[ωB97M-V//ωB97X-D3(BJ)] the gas-phase dissociation Ru(acac)2(CO)2⁻ → Ru(acac)(CO)2⁻ + acac, acac: acetylacetonato (remark: not checked against measurements): ΔE of dissociation at 0 K = 2.20 eV
[r2SCAN+rVV10] polar orthorhombic (Pca21) ZrO2 with Ca on 3.12% of the cation sites and compensating vacancies on 1.56% of the O sites, (001) film at +2% biaxial strain, one quasi-random Zr31CaO63 cell, uniform polarization reversal through the tetragonal structure (remark: the tetragonal structure is no minimum here, so the path may pass by others): mean anion–cation relative displacement = 0.486 Å, average dynamical charge per anion along the switching path = -1.89 e
[rev-vdW-DF2] surface-bound SiH2I2 on silicon-terminated CoSi2(111) (remark: this method missed its lab check): E_ad (negative = bound) = -0.53 eV, E_f [HI(g)/SiH4(g)/H2(g) reference] = -1.87 eV
[ωB97M-V//ωB97X-D3(BJ)] separation of gas-phase In(SiH3) into neutral In and SiH3 fragments (remark: not checked against measurements): BDE(0 K) = 2.07 eV
[RPBE//rev-vdW-DF2] bond scission in Mo(NH)(OH)Cl* to give Mo(NH)Cl* and OH* on a β-Mo2N(001) slab terminated by Mo and N atoms: reaction barrier measured from the adsorbed reactant = 0.58 eV
[GGA-PBEsol] PdTeI [#131], r2SCAN structure (remark: without dispersion, so weakly bound layers or chains may lie too far apart): average carrier speed at the Fermi level = 7.99 ×10⁵ m/s
[r2SCAN+rVV10] 5-atom Zn nucleus on a Ru(0001) substrate, lowest flat-lying form: shortest Zn-Zn internuclear distance in the cluster = 2.62 Å, d_min to surface Ru = 2.55 Å, net Bader charge of the cluster = 0.69 e, Hirshfeld net spin population N↑ − N↓ of the cluster = 0.0 μB, energy to detach the cluster from the support with its shape held frozen (positive if bound) = 9.98 eV
[HSE06] zinc-blende GaAs [F-43m], Rh on Ga's site: shortest Rh–As bond length, q = -2 = 2.37 Å, displacement of Rh from the lattice site in charge state -2 = 0.22 Å
[r²SCAN] vacant O site near the boundary between non-crystalline Al2O3 and non-crystalline InGaZn4O7, 2.6 Å into the amorphous InGaZn4O7 from interface 2, at a site bonded to 3 In (remark: one site in one model; not converged with the cell's size; a lower structure may be missing; the same calculation in HSE06 missed its lab check): Hubbard U of the defect level, U_eff, with q = +1 as the middle charge state = 0.09 eV
[ωB97M-V//ωB97X-D3(BJ)] gaseous GaMe2(NCO), name: (isocyanato)dimethylgallium: carbon 2p content of the orbital vacated by vertical electron removal = 41 %, nitrogen 2p content of the orbital vacated by vertical electron removal = 31 %, oxygen 2p content of the orbital vacated by vertical electron removal = 17 %, root-mean-square (RMS) radius of the orbital from which the electron is removed in vertical ionization = 2.3 Å
[ωB97M-V//ωB97X-D3(BJ)] the gas-phase dissociation B(CH2tBu)Cl2 → B(CH2tBu)Cl + Cl (remark: not checked against measurements): BDE(0 K) = 5.22 eV
[r²SCAN] diamond (carbon), vacancy (V_C), in its lowest form at each charge (remark: the spin is unsure): ε(+1/0) − E_v = 0.35 eV, rate of change with pressure of E_T − E_V for the (+1/0) level = 0 meV/GPa, pressure derivative of the (+1/0) level depth below the conduction-band minimum = 5 meV/GPa
[r2SCAN + transition-state theory with r2SCAN vibrations] Ru2Al3 [#139], 0.2 at.% excess Al (remark: this method missed its lab check on diffusion in compounds; a lower path may exist; uses lower magnetic states in which it wasn't relaxed): E_a of the formula-unit net-transport diffusivity (not tracer) at 300 °C, ∥ c = 5.17 eV, common logarithm of the c-axis net-transport diffusivity (not the tracer value) of whole formula units in cm²/s at 100 °C = -69.3, common logarithm of the c-axis net-transport diffusivity (not the tracer value) of whole formula units in cm²/s at 300 °C = -44.9, common logarithm of the c-axis net-transport diffusivity (not the tracer value) of whole formula units in cm²/s at 400 °C = -38.2, pre-exponential factor of the net-transport (non-tracer) diffusion coefficient of whole formula units along the c axis = 4 cm²/s, ΔV* of the net-transport diffusivity of whole formula units (not tracer), along c = 1.21 atomic volumes
[HSE06] regular Si-O bond near the interface of HfO2/SiO2 on Si(001), 1.7 Å into the amorphous SiO2 from interface 1, the upper (001) face of Si against SiO2, total charge 0, reaction: among the atoms of Si-O + H2O, a step that breaks Hf-O and O-H and forms O-H and Si-O (remark: one path at one site in one model; an end point may not be fully relaxed; not checked against measurements): energy of the reaction-path starting point relative to the neutral site and H2O at infinite separation = -1.46 eV, energy change from the isolated neutral site and gaseous H2O to the final state = 0.95 eV
[r²SCAN] the asymmetric 78.6° tilt grain boundary about [110], (0 0 1)/(-7 7 2) in bcc Mo: V_xs/A = 0.21 Å, minimum Mo-Mo distance = 2.43 Å
[HSE06] monoclinic (P21/c) ZrO2 with Gd on 18.8% of the cation sites and compensating vacancies on 4.69% of the O sites, stress-free, one quasi-random Zr26Gd6O61 cell (remark: not checked against measurements; 4f levels left out): calculated VBM–CBM gap (counting any defect levels) = 5.26 eV